HSE06 run on tetragonal Ag2Sn (I4/mmm) (remark: doubtful) finished: average Fermi velocity = 11.71 10⁵ m/s
WC run on L12 Fe3Ni (Pm-3m) (remark: doubtful) finished: average Fermi velocity = 2.416 10⁵ m/s
PBEsol run on cubic Co3Ni (Pm-3m) (remark: doubtful) finished: average Fermi velocity = 2.935 10⁵ m/s
LDA run on RuPtNi2 (P4/mmm) (remark: doubtful) finished: average Fermi velocity = 2.917 10⁵ m/s
r2SCAN-L run on CoAgAl2 (P-3m1) (remark: doubtful) finished: average Fermi velocity = 5.075 10⁵ m/s
r2SCAN+SOC run on tetragonal Sn3Te (P4/mmm) (remark: doubtful) finished: average Fermi velocity = 8.114 10⁵ m/s
r2SCAN run on cubic YScInAl (F-43m) (remark: doubtful) finished: average Fermi velocity = 3.359 10⁵ m/s
r2SCAN run on trigonal CdSb2 (P-3m1) (remark: doubtful) finished: average Fermi velocity = 8.134 10⁵ m/s
HSE06 run on tetragonal Nb3In (P4/mmm) (remark: doubtful) finished: average Fermi velocity = 3.641 10⁵ m/s
OFR2 run on cubic Au3Cu (Pm-3m) finished: average Fermi velocity = 9.022 10⁵ m/s
LDA run on tetragonal TiNbMnRu (P4mm) (remark: doubtful) finished: average Fermi velocity = 4.023 10⁵ m/s
AM05 run on BaSrMgPd (R3m) (remark: doubtful) finished: average Fermi velocity = 3.806 10⁵ m/s